Formula	Case	Method	Remark	Charge state stable throughout the band gap of GaN [e]
an N vacancy with added O near the interface of HfO2 on GaN(0001)	1.5 Å into the GaN from interface 1, the Ga face, (0001), of GaN against HfO2	r²SCAN	one site in one model; shallow levels aren't counted	1
silicon dangling bond back-bonded to three N atoms with an F atom added, near the interface of Si$_{3}$N$_{4}$ on the polar faces of GaN	amorphous Si$_{3}$N$_{4}$ on GaN(000$\bar{1}$) (N face), interface no. 2, 5.1 Å from the interface into the Si$_{3}$N$_{4}$	r²SCAN	one site in one model; shallow levels aren't counted; a lower structure may be missing	0.00
Al replacing Ga near the interface between pseudomorphic Al$_{0.25}$Ga$_{0.75}$N and the GaN(0001) substrate	d = 4.2 Å from interface 2 into GaN, (000$\bar{1}$) N-face of GaN abutting Al$_{0.25}$Ga$_{0.75}$N, NN: 4 N	HSE	one site in one model; shallow levels aren't counted	0.00
germanium on the gallium site near the Al$_{2}$O$_{3}$/GaN(0001) interface	in the GaN, 3.5 Å away from interface 1 with Al$_{2}$O$_{3}$, gallium face (0001)	TASK	one site in one model; shallow levels aren't counted	1